At the r2SCAN meta-GGA level, cubic MnCuGe (space group No. 216) shows a density of 6.74 g/cm³, a cohesion energy of 3.75 eV atom⁻¹ and a DOS at the Fermi level of 0.22 per eV per atom.
At the r2SCAN meta-GGA level, Cs2RbYF6 (space group Fm-3m) shows a magnetization M of 0.0 μB per atom.
According to r2SCAN meta-GGA, cubic Hg4S3 (space group No. 223) has a ΔH_f of -0.1 eV atom⁻¹.
According to r2SCAN meta-GGA, hexagonal RbCdIn2P3 (space group No. 194) has a density of 4.56 g/cm³, a formation energy with respect to competing phases of 33 meV per atom and a cohesion energy of 2.78 eV atom⁻¹.
According to r2SCAN+rVV10, trigonal Tl2MnTeO6 (space group No. 163) has a K_0 of 40 GPa.
According to r2SCAN meta-GGA, triclinic LuHfHO3 (space group No. 2) has a magnetization M of 0.0 μB per atom.
At the r2SCAN meta-GGA level, cubic NaCl3 (space group No. 205) shows a magnetization M of 0.0 μB per atom.
At the HSEsol level, orthorhombic WICl3 (space group No. 65) shows an average volume per atom of 28 Å3/atom.
According to GGA-PBE, orthorhombic YRhTe (space group No. 62) has a magnetization M of 0.0 μB per atom.
According to r2SCAN meta-GGA, orthorhombic Li4Mn2P3 (space group No. 21) has a density of 2.62 g/cm³, a formation energy with respect to competing phases of 33 meV per atom and a DOS at the Fermi level of 0.20 per eV per atom.
According to r2SCAN meta-GGA, RbTbZnTe3 (space group Cmcm) has a density of 5.45 g/cm³ and a formation energy with respect to competing phases of -2 meV per atom.
According to GGA-PBE, hexagonal Li8B7 (space group No. 187) has an average volume per atom of 10 Å3/atom.